First-principles data

According to PBE0-D3(BJ)//ωB97X-D3(BJ), an intermediate of the gas-phase silylation Rh(hfac)(CO)2 + Si2H6 → Rh(SiH3)(CO)2 + SiH3OC(CF3)(CHC(CF3)(O)) (singlet, whose only reacting bonds are the old Rh-O and the new Rh-Si; hfac: hexafluoroacetylacetonate) (remark: not checked against measurements) has an enthalpy at 298 K with respect to the infinitely separated reactants of -33.1 kJ/mol.